{"formula": "self-trapped holes (a peroxide at charge +2) in amorphous In-Ga oxide (In:Ga = 1:1)", "case": "on atoms within a few Å of an O site at the top of the valence band, originally bonded to Ga at 1.85 Å, In at 2.02 Å, In at 2.22 Å, Fermi level at the conduction band minimum, against the perfect film", "xc": "HISS", "remark": "a learned potential made the glass; not checked against measurements, and a related check on crystals missed; one site in one model", "formation energy of the defect in the +2 charge state [eV]": 3.40}
{"formula": "aqueous-phase Si–N bond cleavage by H2O in the silicon nitride model cluster Si(NH2)2F-NH2", "case": "3 further explicit waters, in pure water, associative path", "xc": "ωB97M-V/SMD//B3LYP-D4", "remark": "this method missed its lab check", "ΔG of the reactant complex vs. separated reactants (25 °C) [kJ mol⁻¹]": 18.5, "Gibbs free energy of the first transition state (Si-O bond formation) relative to the separated reactants at 25 °C [kJ mol⁻¹]": 43.1, "G_rel of the 1st intermediate (adduct, T = 25 °C, referenced to separated reactants) [kJ mol⁻¹]": 42.5, "ΔG(separated reactants → TS2) at 25 °C with 3 H transfers in TS2 [kJ mol⁻¹]": 67.4, "G(INT2, adduct) − G(separated reactants) at 25 °C [kJ mol⁻¹]": -25.5, "ΔG‡ for Si-N bond cleavage via TS3 measured from the separated reactants at 25 °C [kJ mol⁻¹]": -0.9}
{"formula": "a free-standing (101) film of 6 cation layers cut from tetragonal (P42/nmc) HfO2", "case": "indexed on a 3.6 × 3.6 × 5.2 Å cell, bare, doped with 1 Mg for Hf and 1 O vacancy per 45 Å² cell, dopants in the middle layers", "xc": "one-shot HSE06 on r²SCAN+rVV10 orbitals and geometries", "remark": "not checked against measurements; includes the doped film's leaving its phase", "solution energy (taking up rock-salt MgO and giving off monoclinic HfO2) [eV per Mg]": -0.434}
{"formula": "lone vanadium adatom on suspended monolayer 1H-TaS2 with a tantalum monovacancy", "case": "where it lands", "xc": "rev-vdW-DF2", "remark": "the same calculation in r2SCAN+rVV10 missed its lab check", "d⊥ from the sheet mid-plane [Å]": 0.00}
{"formula": "diamond cubic silicon", "sg": "Fd-3m", "case": "As_Si–As_Si complex, in its lowest form at each charge", "xc": "HSE", "defect relaxation volume for q = 0 [Å³]": 5.5, "slope of the defect formation energy versus biaxial strain in the (001) plane (tensile positive) for charge state 0 [meV/%]": -42, "dE_f/dε for uniaxial stress ∥ [110] (ε > 0 in tension, q = 0, min. over orientations) [meV/%]": -50, "rate of change of the formation energy with uniaxial-stress tensile strain along [110], q = 0, highest value over orientations [meV/%]": 11}
{"formula": "wurtzite AlN co-doped with Hf on 4.17% of cation sites and C on 4.17% of anion sites", "case": "stress-free, one quasi-random Al46Hf2C2N46 cell", "xc": "r²SCAN+rVV10", "Bader charge of Al (average) [e]": 2.50, "Bader charge of Hf (average) [e]": 2.36, "Bader charge of N (average) [e]": -2.47, "Bader charge of C (average) [e]": -3.03}
{"formula": "La4As3", "sg": "I-43d", "case": "r2SCAN structure", "xc": "HSE", "remark": "without dispersion, so weakly bound layers or chains may lie too far apart", "⟨vF⟩ [×10⁵ m/s]": 2.74}
{"formula": "Mo at the Ru/TiN coincidence phase boundary, (0001) plane of Ru against the N-terminated (111) plane of TiN", "case": "one solute atom per 1.01 nm², matched at 16:13 surface cells, rotated by 13.9°, TiN strained by 0.3% and 0.3%", "xc": "r²SCAN", "remark": "this method missed its lab check; an idealized interface, with no sites tried inside the TiN", "Rice-Wang change in work of separation per solute atom, solute on the TiN fracture surface (negative if embrittling) [eV]": 0.54, "W_sep(segregated) − W_sep(clean) per unit area, solute on the TiN fracture surface [J/m²]": 0.09}